## N solute at the bcc Mo Σ13 (431)[-111] STGB, interstitial segregant, 3.95 atoms/nm² of boundary
r²SCAN results
shortest N-Mo distance: 2.10 Å
Bader charge of the N solute: -1.48 e
expansion normal to the boundary, relative to the clean one: 0.11 Å

## iridium in Fm-3m, freestanding 0.22-nm-thick (111)-oriented thin film, 1-atomic-layer slab
PBEsol on rescaled r2SCAN geometries results
remark: this method missed its lab check on elements' work functions; the relaxation wasn't fully converged
work function: 6.28 eV

## an isolated pair of neutral Na and Cl atoms, lowest electronic state found, relative to the separate atoms
scalar-relativistic LDA results
remark: not checked against measurements
interaction energy (0.9 Å apart): 66.08 eV
interaction energy (1 Å apart): 44.30 eV
interaction energy (1.1 Å apart): 30.57 eV
interaction energy (1.2 Å apart): 21.12 eV
interaction energy (1.3 Å apart): 14.03 eV
interaction energy (1.4 Å apart): 8.534 eV

## unsupported 5-cation-layer HfO2 (111) slab cleaved from the monoclinic P21/c phase, each face with 4 extra O in peroxide form per 49 Å² surface cell
r2SCAN+rVV10 results
remark: not checked against measurements
effective coordination number in cation layer 1 (counted from the surface, mean of both faces): 7.1
effective coordination number in cation layer 2 (counted from the surface, mean of both faces): 6.7
effective coordination number in cation layer 3 (counted from the surface, mean of both faces): 6.7

## a-InGaZnO (In:Ga:Zn = 5:1:3), In atom (neighbours O at 2.11, 2.11, 2.18, 2.22, 2.24 and 2.28 Å; nearest metal Zn at 3.13 Å; 4.56 Å from the defect) at interstitial H (charge 0; as H on metal; nearest metals Zn at 1.8 Å, In at 2.0 Å, In at 2.7 Å, Zn at 2.9 Å and Zn at 3.6 Å)
r²SCAN results
remark: a learned potential made the glass; the structure isn't a minimum in HSE06; this method's Ga and In couplings were 30 to 70% too small in two measured radicals; the isotropic part lacks core polarization; this form is never the stable one in HSE06
isotropic ¹¹⁵In hyperfine coupling: -28.6 MHz
principal ¹¹⁵In hyperfine value (smallest in size): -20.8 MHz
principal ¹¹⁵In hyperfine value (middle in size): -32.0 MHz
principal ¹¹⁵In hyperfine value (largest in size): -33.1 MHz

## aqueous cleavage of the Si-Ge bond of Si(OSiH3)3-GeH3 (a cluster model of SiGe under its native oxide) by HF, explicit solvation by 3 further H2O, 1 mol dm⁻³ etchant, by an associative mechanism
r2SCAN-D4/SMD//B3LYP-D4 results
remark: this method missed its lab check; in ωB97M-V/SMD it lies below a neighboring minimum, so is no barrier from that side
Gibbs energy of the third transition state relative to the separated reactants (H transfer, 25 °C): 26.2 kJ/mol

## rupture of the Si–N bond of SiF3-NHSiH3 (a model cluster for silicon nitride) by a water molecule with the aid of ethane-1,2-diamine in aqueous solution, explicit solvation by 3 further H2O, 1 mol dm⁻³ etchant, by an associative mechanism
LC-ωPBE-D3(BJ)/SMD//B3LYP-D4 results
remark: this method missed its lab check; no saddle was found, so a constrained structure stands in for it; in ωB97M-V/SMD it lies below a neighboring minimum, so is no barrier from that side
Gibbs energy of the first transition state relative to the separated reactants (Si-O forms, 25 °C): 22.5 kJ/mol

## amorphous Ta2O5 surface with an OH density of 4.7 nm⁻², reaction O-H* + MoO2Cl2 → O-MoOCl2(OH)* at a full inhibitor layer of ethanol (bound by EtOH + OH* → C2H5O* + H2O; 4.7 per nm²), less one molecule per cell,, 1.27 nm² slab cell, gas phase at 10 Pa
transition-state theory on r2SCAN+rVV10 results
remark: not checked against measurements; one patch of a glass that a learned potential made; the slab has a lower form; with estimated vibrations
log10 of the prefactor of the reaction from the adsorbed state in s⁻¹ (400 °C): 13.2
log10 of the rate constant of the reaction from the adsorbed state in s⁻¹ (400 °C): 8.0

## cubic aluminum arsenide, antimony replacing aluminum (Sb_Al), neutral, defect concentration 1 × 10²⁰ cm⁻³
PBEsol (partly with r2SCAN force constants) + T-matrix and Boltzmann transport results
remark: the same calculation in r2SCAN missed its lab check; from a small supercell, whose images affect the defect strongly
lattice thermal conductivity at 200 K: 26.5 W/(m K)
lattice thermal conductivity at 400 K: 17.0 W/(m K)
lattice thermal conductivity at 600 K: 12.5 W/(m K)

## cubic aluminum phosphide, carbon replacing phosphorus (C_P), -1 charge state, 1 × 10²⁰ defects per cm³, excluding phonon scattering by free carriers
PBEsol (partly with r2SCAN force constants) + T-matrix and Boltzmann transport results
remark: the same calculation in r2SCAN missed its lab check on dopants that give free carriers; the defect's scattering is probably a little low
mean phonon-defect scattering rate from the force-constant change alone (1 THz): 0.027 ns⁻¹
mean phonon-defect scattering rate from the force-constant change alone (1.5 THz): 0.19 ns⁻¹
mean phonon-defect scattering rate from the force-constant change alone (2 THz): 0.90 ns⁻¹
mean phonon-defect scattering rate from the force-constant change alone (3 THz): 11 ns⁻¹
mean phonon-defect scattering rate from the force-constant change alone (4 THz): 57 ns⁻¹
mean phonon-defect scattering rate from the force-constant change alone (6 THz): 150 ns⁻¹

## the gas-phase dissociative electron attachment e⁻ + Si(OMe)3 → Si(OMe)2 + OCH3⁻
CCSD(T)//ωB97X-D3(BJ) results
remark: not checked against measurements
thermochemical threshold energy at 0 K: 1.29 eV

## the gas-phase dissociative ionization e⁻ + Ti(NMe2)2(OH) → Ti(NMe2)(OH)⁺ + NMe2 + 2 e⁻
ωB97M-V//ωB97X-D3(BJ) results
remark: not checked against measurements
thermochemical threshold energy at 0 K: 9.63 eV

## short-circuited Pd/BaTiO3/Pd heterostructure (tetragonal P4mm film, all layers (001)-oriented), 16 cation planes thick, ending in TiO2 below and BaO above, fcc Pd strained to fit the film, abrupt single-domain model, polarized toward the top interface
RPBE on r2SCAN+rVV10 geometries results
remark: the same calculation in HSE06 missed its lab check
electron barrier (interface that the polarization points away from): 0.47 eV
electron barrier (interface that the polarization points toward): 0.63 eV
hole barrier (interface that the polarization points away from): 1.44 eV
hole barrier (interface that the polarization points toward): 1.28 eV

## gaseous SiMe2(SiH3), name: dimethyl(silyl)silicon
binary-encounter-Bethe (BEB) theory on Hartree-Fock orbitals with an ωB97M-V threshold results
remark: not checked against measurements
total electron-impact ionization cross section at 50 eV: 13.7 Å²
total electron-impact ionization cross section at 70 eV: 13.9 Å²
total electron-impact ionization cross section at 100 eV: 13.1 Å²
total electron-impact ionization cross section at 200 eV: 9.83 Å²
total electron-impact ionization cross section at 500 eV: 5.52 Å²
total electron-impact ionization cross section at 1000 eV: 3.29 Å²

## random hcp Ru0.917Ti0.083 alloy
r²SCAN results
lattice constant a: 2.712 Å
lattice constant c: 4.289 Å
mean Ru-Ru bond length: 2.681 Å
mean Ru-Ti bond length: 2.697 Å
mean Ti-Ti bond length: 2.823 Å

## amorphous ternary oxide containing indium and gallium in a mole ratio of 1 to 2, O atom (of a hydroxyl; neighbours In at 2.14 Å (which has 6 O), In at 2.24 Å (6 O), In at 2.31 Å (5 O); H at 0.971 Å; 0.97 Å from the defect) at interstitial H (charge -1; as a hydroxyl; nearest metals In at 2.4 Å, In at 2.7 Å, In at 2.7 Å, In at 2.8 Å and In at 3.0 Å)
LAK ΔSCF on r2SCAN geometries results
remark: a learned potential made the glass; it may ionize in a larger cell; metals trap two of the electrons, and in HSE06 such forms are almost never as stable as charge +1; includes a lasting rearrangement of the glass; without the cell's charged background, about 0.2 eV higher per unit of positive charge
core-level O 1s binding-energy shift (relative to its element's mean in the defect-free film): 1.01 eV

## thermal ALD of PtSi on Si-terminated PtSi(011) (b < a < c setting) using sequential Pt(CH2CHCH2)2, SiH4 and H2 pulses, doses: 10 Pa for 2 s then 100 Pa for 10 s then 100 Pa for 10 s, with 5 s purges
a mean-field microkinetic model on RPBE//rev-vdW-DF2 (worse than guessing on published processes) results
remark: this model missed its lab check; growth from the precursor alone may be false; the model has no sink for the precursor's carbon, so any that stays limits growth; saturation is unsure, as dense layers rebuild the surface; self-limited growth
net Pt growth per cycle (400 °C): 3.6 atoms/nm²
net Si growth per cycle (400 °C): 2.7 atoms/nm²

## an N dangling bond (backed by three Ga) near the interface of Si3N4 on the polar faces of GaN, 0.9 Å into the GaN from interface 2, the N face, (000-1), of GaN against Si3N4, total charge 0, reaction: N• + H2 → N-H + H
HSE06 + transition-state theory with a kT/h prefactor results
remark: one path at one site in one model; the released atom ends up bonded, not free; not checked against measurements
log10 of the zero-point-corrected reverse rate per second (at 125 °C): -0.4
log10 of the zero-point-corrected reverse rate per second (at 400 °C): 5.3

## gas-phase reaction TiI3 → TiI2 + I
PBE0-D3(BJ) results
Ti-I distance to the leaving ligand in the reactant: 2.552 Å
total Wiberg-Mayer bond order to the leaving ligand: 1.07
relaxed force constant of the bond that breaks: 167 N/m
Bader charge on the leaving ligand in the reactant: -0.53 e
electronic dissociation energy to unrelaxed fragments: 326 kJ/mol

## Si0.5Ge0.5(100) with coadsorbed OH (on every dimer Si) and H (on every dimer Ge) in an alternating-side pattern along the row, etch step (*Ge)(*GeH)(*Si)Si(OH) + H2O(g) + H2O(g) → (*Ge)(*Si)Si(OH)2 + *GeH2 + H2O(g) (H2O breaking the Si-Ge dimer bond, with a second H2O as the proton's relay), 1.22 nm² surface cell, reaction at Si breaking its 2.46 Å bond, initial-state bond distances 1.66 Å (O), 2.36 Å (Si), 2.40 Å (Ge) and 2.46 Å (Ge)
RPBE//r2SCAN+rVV10 results
remark: not checked against measurements; one random arrangement of the alloy
co-adsorption energy of both molecules before reaction (negative if bound): -0.52 eV
reaction energy (from the separated reactants to the separated products): -0.40 eV
reaction energy (from the separated reactants to the adsorbed products, before desorption): -0.66 eV
desorption energy of the gaseous product: 0.26 eV

## rearranged configuration of a-InGaZnO4 with surface OH after HCl adsorption at 6.9 molecules/nm², removal of one surface atom as ZnCl2(g), 1.16 nm² surface cell
HSE06//r2SCAN+rVV10 results
remark: not checked against measurements; a rebuilt layer, which a real surface needn't reach; an upper bound; one patch of a glass that a learned potential made
removal energy (at the easiest site found, with any ligands taken from the surface): 1.21 eV

## Cu in hcp Ru at the symmetric tilt grain boundary with boundary plane (11-21) and rotation axis [1-100], solute replacing Ru at 0.7 Å from the GB plane, coverage of 1 atom per 0.84 nm²
r²SCAN results
remark: this method missed its lab check
segregation energy from a substitutional site in bulk Ru (negative if bound): -0.54 eV

## a 5-atom Ir cluster on Ta(110), lowest form found, unreacted with the surface
PBEsol results
remark: the same calculation in r2SCAN+rVV10 missed its lab check
binding energy per atom against isolated adatoms (positive if bound): -0.06 eV
energy to detach one atom as an isolated adatom: -0.03 eV
energy per atom relative to the bulk metal: -0.52 eV
binding energy per atom against free atoms (positive if bound): 8.89 eV
energy to split into adsorbed clusters of 3 and 2 atoms: 0.29 eV

## a regular Zn-O bond near the interface of amorphous Al2O3 on amorphous In3GaZn2O8, 0.6 Å into the amorphous In3GaZn2O8 from interface 2, total charge 0, reaction: Zn-O + H2 → Zn-H + H-O
HSE06 results
remark: one path at one site in one model; may include a change elsewhere in the stack; not checked against measurements
reverse barrier: 1.17 eV